| Crystal | Theory | Remark | Adsorption energy from the free atom (negative if bound) [eV] |
|---|---|---|---|
| lone Os ad-atom directly on RuAl(110), with no layer in between | rev-vdW-DF2 | the same calculation in r2SCAN+rVV10 missed its lab check on metal adatoms | -6.486 |
| single aluminum atom on the (110) face of copper | r2SCAN+rVV10 | this method missed its lab check on metal adatoms | -4.079 |
| single Co adatom on Al(111) with Pt in a quarter of its top layer | RPBE | the same calculation in r2SCAN+rVV10 missed its lab check on metal adatoms; a lower site may have been missed; the adatom is metastable, as it's lower once it enters or rearranges the surface; functionals disagree on its spin; the added element's arrangement is assumed | -3.212 |
| a single Ni adatom on Ta(100) | RPBE | the same calculation in r2SCAN+rVV10 missed its lab check on metal adatoms | -4.707 |
| single Ag adatom on bare rutile TiO2(110) | r2SCAN+rVV10 | this method missed its lab check on metal adatoms; may depend on the cell and k-mesh; depends on the slab's thickness | -1.074 |
| single palladium atom on the (100) face of platinum | PBEsol | the same calculation in r2SCAN+rVV10 missed its lab check on metal adatoms | -4.354 |
| lone Na ad-atom directly on InP(110), with no layer in between | PBEsol | the same calculation in r2SCAN+rVV10 missed its lab check on metal adatoms | -1.584 |
| Hf/β-Mo2N(001) (single adatom, clean surface) | rev-vdW-DF2 | the same calculation in r2SCAN+rVV10 missed its lab check on metal adatoms | -5.659 |
| single chromium atom on the (110) face of niobium | r2SCAN+rVV10 | this method missed its lab check on metal adatoms | -2.867 |
| single Ge_ad on TiN(111) + 1 ML O (adlayer at the next N lattice positions) | rev-vdW-DF2 | not checked against measurements; an idealized termination | -3.204 |
| single Co atom adsorbed on monolayer 1T-PtS2 | rev-vdW-DF2 | the same calculation in r2SCAN+rVV10 missed its lab check on metal adatoms | -2.764 |
| single Rh atom adsorbed on the bare (-111) surface of monoclinic HfO2 | rev-vdW-DF2 | the same calculation in r2SCAN+rVV10 missed its lab check on metal adatoms; the adatom is only metastable, as it can enter the surface; the adatom is metastable, as it's lower once it enters or rearranges the surface | -3.003 |
| single manganese atom on the (211) face of molybdenum | r2SCAN+rVV10 | this method missed its lab check on metal adatoms; the slab's magnetism may be an artefact | -3.721 |
| individual Ir adatom on Ag(111) at +1.5% (tensile) in-plane biaxial strain | PBEsol | the same calculation in r2SCAN+rVV10 missed its lab check on metal adatoms; functionals disagree on its spin | -3.903 |
| single tin atom on the (110) face of tungsten | r2SCAN+rVV10 | this method missed its lab check on metal adatoms | -4.783 |
| single Bi atom on pristine α-Al2O3(0001) | rev-vdW-DF2 | the same calculation in r2SCAN+rVV10 missed its lab check on metal adatoms | -1.104 |
| single iridium atom on the (100) face of iron | RPBE | the same calculation in r2SCAN+rVV10 missed its lab check on metal adatoms | -6.368 |
| a single In adatom on monolayer WSe2 | rev-vdW-DF2 | the same calculation in r2SCAN+rVV10 missed its lab check on metal adatoms | -0.941 |
| individual W adatom on Ir(111) at +3% (tensile) in-plane biaxial strain | RPBE | the same calculation in r2SCAN+rVV10 missed its lab check on metal adatoms | -6.699 |
| single In adatom on Cl-terminated Si(111) (one Cl per surface Si atom) | r2SCAN+rVV10 | this method missed its lab check on metal adatoms; may depend on the cell and k-mesh | -1.558 |
| a single Pt adatom on Ru(0001) under 1.5% of biaxial compression | RPBE | the same calculation in r2SCAN+rVV10 missed its lab check on metal adatoms | -4.585 |
| lone Sn ad-atom directly on AlN(10-10), with no layer in between | r2SCAN+rVV10 | this method missed its lab check on metal adatoms | -2.847 |
| single silicon atom on the (111) face of palladium | r2SCAN+rVV10 | not checked against measurements; the slab's magnetism may be an artefact | -6.170 |
| single Zr atom adsorbed on monolayer 1T-ZrS2 | HSE06+D3(BJ)//r2SCAN+rVV10 | the same calculation in r2SCAN+rVV10 missed its lab check on metal adatoms | -5.735 |